DFT results

Sc<sub>3</sub>HfRh<sub>4</sub>SbTe<sub>3</sub> (space group #111) (gap: HSE06, wavelength: 375, period: 100, width: 30, height: 150) was studied in Meep, on r2SCAN with the gap of HSE06, where its wire-grid polarisation extinction ratio for 375 nm light equals 42.7 dB and its wire-grid polarizer transmittance at 375 nm equals 62 %.